When a Si dangling bond (backed by three N) near the interface of SiO2 on Si3N4 (6.8 Å into the amorphous Si3N4 from interface 1) is calculated with hybrid DFT (HSE06) (remark: one site in one model; the glass itself may hold the carrier; this method missed its lab check), the (+1/-1) charge transition level above the VBM of amorphous Si3N4 is 3.46 eV.